Computed values

Compound; Symmetry; Functional; Remark; ω_max(Γ) [cm-1]
S4SnTi; I-4; PET-MAD-S 1.6+D3(BJ) (machine-learned potential); without LO-TO splitting; 416